Simulation summary

Formula; Symmetry; Functional; Remark; Combined area of the spin-up and spin-down Fermi surfaces [Å⁻²]; ⟨vF⟩ [×10⁵ m/s]; N(EF) [states/(eV atom)]
CsCl-type RuAl; -; r2SCAN; not checked against measurements; 54.9; 7.31; 0.775
LiPtGa₂; No. 225; PBEsol; not checked against measurements; 27.7; 11.6; 0.218
Mg; No. 139; HSE06; "not checked against measurements; the lattice has imaginary phonons at 295 K in one or more functionals"; 39.0; 14.3; 0.401
rock-salt SnP; -; r2SCAN+SOC; not checked against measurements; 33.3; 14.5; 0.306
Ga; No. 63; TASK; "not checked against measurements; the lattice has imaginary phonons at 295 K in one or more functionals"; 41.6; 17.8; 0.284
hexagonal VB₂; -; LAK; not checked against measurements; 42.6; 5.73; 0.401
LiRuGa2; Fm-3m; TASK; not checked against measurements; 34.8; 8.66; 0.363
Sc₂RuIn; No. 123; PBEsol; not checked against measurements; 18.1; 6.37; 0.348